Calculated properties

La4IrPt2 (C2/m)
functional: DFT (r2SCAN)
La 5d orbital occupancy per atom: 2.0
occupied La 5d band center relative to the Fermi level: -2.48 eV
La 4f orbital occupancy per atom: 0.2
occupied La 4f band center relative to the Fermi level: -2.49 eV
Ir 5d orbital occupancy per atom: 8.0
occupied Ir 5d band center relative to the Fermi level: -2.54 eV